Computed values

Within GGA-PBEsol, a (041) slab of Sr3NiCu2 (Cmcm, orthorhombic) (spin polarization neglected) is found to have an electron work function of 2.51 eV. Within r2SCAN+rVV10, ordered KIn0.5Ga0.5Te2 (I-42m, tetragonal) is found to have a density of 4.90 g cm⁻³, an E_compound − E_competing phases of 2 meV/atom and an E_coh of 3.05 eV/atom. Within HSE, Ga4As2O9 (Pmna) is found to have a computed band gap of 4.19 eV. The (001) surface of CoRhZnTe (P-4m2) was studied in r²SCAN, where its E_surf equals 0.08 J/m^2. Within HSE, Al3RhO6 (R3, rhombohedral) is found to have a computed smallest direct gap of 4.44 eV. CaCd11Zn11BeO24 (P1, triclinic) was studied in B3LYP, where its density equals 5.85 g cm⁻³ and its E_compound − E_competing phases equals 61 meV/atom. ZnZr(PO4)2 (I-4m2) was studied in PBE0, where its computed band gap equals 6.96 eV. Within r²SCAN, BaCo2Al9 (P6/mmm, hexagonal) is found to have an elastic shear modulus of 70 GPa and an elastic modulus (E) of 167 GPa. Within HSE, Rb3W2O8 (C2/m, monoclinic) is found to have an E_f of -2.00 eV/atom. The (010) surface of Bi2O3(SeO4) (P21/c) was studied in HSE06, as a correction to r2SCAN+rVV10, where its IP (HSE06) equals 8.50 eV and its electron affinity χ of the lowest-energy surface calculated with HSE06 equals 6.51 eV. ordered Zn2Ge0.75Si0.25O4 (P-4m2, tetragonal) was studied in r²SCAN, where its E_f equals -1.82 eV/atom. Within r2SCAN+rVV10, a neutral vacancy on the Cu sublattice (v_Cu) in Tl2CuVSe4 (C2, monoclinic) is found to have a change in total cell magnetization due to one vacancy of 0.00 μB.